FeHf(BO3)2 [P-1] by r2SCAN+U → atomic volume 10.1 Å^3/atom
orthorhombic Sb2Se2Te [Pnma] by r2SCAN+D4 → density 5.86 g/cm3, decomposition energy ΔEd (compound minus competing phases) 24 meV per atom
Na2LiBiO4 [P2/c] by r2SCAN+rVV10 → shear modulus 48 GPa, elastic modulus (E) 118 GPa
ZrNb7In20 [Amm2] by DFT (r2SCAN) (remark: +0.66 eV on another face) → hydrogen adsorption energy minus nitrogen adsorption energy with the r2SCAN meta-GGA functional 0.27 eV